Computed values

[rev-vdW-DF2] BSb [P-6m2]: polycrystalline shear modulus in the Voigt-Reuss-Hill approximation = 28.86 GPa, E_Hill = 72.07 GPa, C11 = 246.3 GPa, C12 = 87.40 GPa, C13 = 0.89 GPa, C33 = 20.91 GPa
[LDA] SnZr2O6 [C2]: computed direct gap Eg,dir = 3.693 eV
[rev-vdW-DF2] trigonal GeSb4Te7, +2.4% biaxial strain in the (0001) plane (remark: doubtful: the gap is so narrow that the bands may be crossed or inverted): computed E_gap = 0.0 eV [expt.: GeSb4Te7 (amorphous): optical gap = 0.5 eV (film, optical transmission)]
[PET-OMat-S (machine-learned potential)] NiPdFe2B2 [Cm]: bulk modulus K = 185 GPa